Calculated properties

Cu15 La2 Zn2 (R-3m) by r2SCAN → density of states at the Fermi energy 0.53 per eV per atom
C2 K3 O6 (Pnnm) by r2SCAN → density of states at the Fermi energy 0.78 per eV per atom
As4 Ti3 Zr1 (P3m1) by r2SCAN → density of states at the Fermi energy 0.44 per eV per atom
Bi1 Cs1 Rb1 Tl1 (Imm2) by r2SCAN+rVV10 → density of states at the Fermi energy 0.14 per eV per atom
Ag3 Ga8 Tb3 (Immm) by r2SCAN → density of states at the Fermi energy 0.20 per eV per atom
Mo1 Ru2 V3 (Cmmm) by r2SCAN → density of states at the Fermi energy 0.78 per eV per atom
Cr1 S6 Zr3 (R-3) by r2SCAN → density of states at the Fermi energy 0.28 per eV per atom
Ag1 Li2 Se4 U1 (P2/m) by r2SCAN → density of states at the Fermi energy 0.42 per eV per atom